DFT results

cubic CoNi$_7$ [No. 225], -1.5% equibiaxial strain in (001), other strain components zero by MVS -> average DOS within approximately ±0.2 eV of the Fermi level 1.351 states/eV per atom, near-E$_F$ spin polarization -83.86 %, maximum spin magnetic moment on a single atom 1.917 μB
tetragonal VCuAl [No. 129], (100) biaxial strain, ε = -1.5% by PBEsol -> average DOS within approximately ±0.2 eV of the Fermi level 0.554 states/eV per atom, total energy per atom referenced to zero strain 4.355 meV/atom, avg. in-plane stress (+ = tension) -3.190 GPa